Calculations on the reactant complex of the gas-phase ligand exchange Sn(CH3)Cl3 + Al(CH3)3 → Sn(CH3)2Cl2 + Al(CH3)2Cl (singlet) with ωB97X-D3(BJ) yield an entropy at 298 K and 1 bar relative to the separated reactants of -165.8 J/(mol K) and a total Hirshfeld charge on the first reactant's atoms of 0.21 e.

With ωB97X-D3(BJ), we obtain for an intermediate of the gas-phase reaction MoOF4 + Si(OSiH3)3 -> MoF4 + Si(O)(OSiH3)3 (doublet, with both the old and the new bonds; second reactant: a molecular model of an E′ centre, which is a threefold Si with an unpaired electron; surface modeled: silica) an entropy at 298 K and 1 bar relative to the separated reactants of -190.3 J/(mol K), a total Hirshfeld charge on the first reactant's atoms of -0.22 e and a net spin population on the first reactant's atoms of 1.00.

Calculations on the product complex of the gas-phase silylation Co(acac)2 + SiH2Cl2 → Co(SiHCl2)(acac) + Hacac (quartet; Hacac: acetylacetone (enol), acac: acetylacetonate) with ωB97X-D3(BJ) yield an entropy at 298 K and 1 bar relative to the separated reactants of -150.7 J/(mol K), a total Hirshfeld charge on the first reactant's atoms of 0.17 e and a net spin population on the first reactant's atoms of 2.90.

With ωB97X-D3(BJ), we obtain for the product complex of the gas-phase ligand exchange RuF5 + GeH4 → RuHF4 + GeH3F (quartet) an entropy at 298 K and 1 bar relative to the separated reactants of -117.0 J/(mol K), a total Hirshfeld charge on the first reactant's atoms of -0.37 e and a net spin population on the first reactant's atoms of 3.03.

Calculations on the reactant complex of the gas-phase ligand exchange Rh(EtCp)(cod) + Al(CH3)3 → Rh(CH3)(cod) + Al(EtCp)(CH3)2 (singlet; cod: 1,5-cyclooctadiene) with ωB97X-D3(BJ) yield an entropy at 298 K and 1 bar relative to the separated reactants of -186.5 J/(mol K) and a total Hirshfeld charge on the first reactant's atoms of 0.24 e.

With ωB97X-D3(BJ), we obtain for the reactant complex of the gas-phase insertion Ti(N(CH3)2)2Cl2 + SiF2 → Ti(N(CH3)2)2(SiClF2)Cl (singlet) an entropy at 298 K and 1 bar relative to the separated reactants of -177.2 J/(mol K), a Ti-F distance (additional bond between the two reactants) of 2.38 Å, a Ti-F Mayer bond order (additional bond between the two reactants) of 0.19 and a total Hirshfeld charge on the first reactant's atoms of 0.12 e.

With ωB97X-D3(BJ), we obtain for the reactant complex of the gas-phase oxidative addition Ir(hfac)(CO) + CH3OH → IrH(CH3O)(hfac)(CO) (singlet; hfac: hexafluoroacetylacetonate) an entropy at 298 K and 1 bar relative to the separated reactants of -166.9 J/(mol K) and a total Hirshfeld charge on the first reactant's atoms of -0.27 e.

Calculations on the post-reaction complex of the gas-phase protolysis SiH3N(CH3)2 + CH3C(O)OH → SiH3OC(CH3)(O) + HN(CH3)2 (singlet) with ωB97X-D3(BJ) yield an entropy at 298 K and 1 bar relative to the separated reactants of -177.4 J/(mol K) and a total Hirshfeld charge on the first reactant's atoms of 0.14 e.